Mg1 Ti1 Zn1 (P4/nmm) by r2SCAN+D3(BJ) => average volume per atom 17.0 Å³ per atom
Mg2 Pd2 Pt3 (C2/m) by DFT (PBEsol) => density of states within about 0.4 eV of the Fermi energy 0.623 states/eV per atom
tantalum disilicide (P3_212), Bi_Si, 1 out of 18 by r2SCAN meta-GGA => lattice parameter a 4.835 Å, unit-cell parameter c 6.622 Å, mean dopant-site bond length (CN = 14) 2.952 Å, ΔV_atom/V_atom 3.487 %
RuIr (P-3m1), (10-10) surface, 7.0 Å film by r2SCAN meta-GGA => WF 5.14 eV
SrZn2Ge2 (P4/nmm) by HSE06 hybrid DFT => density of states within about 0.2 eV of the Fermi energy 0.185 states/eV per atom
Fe2 O9 Sn1 Sr3 (P-3), v_Sr^0 (site 2 of 2), supercell of 45 atoms by DFT (PBEsol) => density of states within about 0.4 eV of the Fermi energy 0.266 states/eV per atom, spin polarization near the Fermi level -12.32 %, total spin magnetic moment of the cell 21.12 Bohr magnetons, largest atomic spin magnetic moment 2.918 Bohr magnetons
TiNbAl2 (I-4m2), Ge substituting for Al (site 1 of 2), 1 in 18 by DFT (PBEsol) => energy of substitution -0.35 eV
Ni8 Sb1 Sn2 (Immm), (001) surface, t_film = 10.9 Å by r2SCAN+rVV10 => density of states within about 0.2 eV of the Fermi energy 0.767 states/eV per atom